Calculated properties

Q: What does Stillinger-Weber (force field) give for orthorhombic Cd4ZnS4Te (space group Imm2, orthorhombic)?
A: The volume is 25.3 Å³ per atom.

Task: estimate the GGA-PBEsol result for YZrSnC (space group P-3m1) (remark: doubtful).
Answer: ab-plane electron-phonon resistivity at 300 K 23.40 μΩ cm, electron-phonon mass enhancement parameter λ 0.334 and electron mean free path at 300 K 6.390 nm

Task: estimate the r²SCAN result for Co2Zn2Si (space group P-3m1).
Answer: ab-plane electron-phonon resistivity at 300 K 13.55 μΩ cm, phonon contribution to the c-axis resistivity at 300 K 30.11 μΩ cm, electron-phonon mass enhancement parameter λ 0.263 and electron mean free path at 300 K 7.623 nm

Task: estimate the SevenNet-0 (machine-learned potential) result for triclinic Rb2In2SiGe3O12 (space group P1, triclinic) (remark: without LO-TO splitting).
Answer: highest optical phonon frequency at Γ 931 1/cm